According to r2SCAN+rVV10, the reaction Zr-O-H* + GaMe3 → Zr-O-GaMe2* + CH4 (next cycle's ligand exchange; following O-H* + ZrCl4 → O-ZrCl3* + HCl and then O-ZrCl3* + H2O → O-ZrCl2(OH)* + HCl and then O-ZrCl2(OH)* + H2O → O-ZrCl(OH)2* + HCl and then O-ZrCl(OH)2* + H2O → O-Zr(OH)3* + HCl; the grafted Zr is bonded to one O and one OH of the surface) on α-cristobalite SiO2(101) at a hydroxyl coverage of 4.9 nm⁻² (one OH per silanol Si) (1.63 nm² cell) (remark: charges from the smooth valence density) has an effective Bader charge at the TS geometry of the O atom taking part in the reaction of -1.26 e, an effective Bader charge at the TS geometry of the H atom taking part in the reaction of 0.49 e, an effective Bader charge at the TS geometry of the Ga atom taking part in the reaction of 1.37 e and an effective Bader charge at the TS geometry of the C atom taking part in the reaction of -0.46 e.

At the r2SCAN+rVV10 level, the reaction OH* + NH3 → NH2* + H2O (surface group's replacement) on hydroxylated wurtzite ZnO(0001), with 5.6 bridging OH per nm² (1.08 nm² cell) (remark: the polar slab has an unscreened field) shows a Bader atomic charge Q(O) of the reacting atom in the transition-state structure of -1.26 e, a Bader atomic charge Q(N) of the reacting atom in the transition-state structure of -1.22 e and a Bader atomic charge Q(H) of the reacting atom in the transition-state structure of 0.59 e.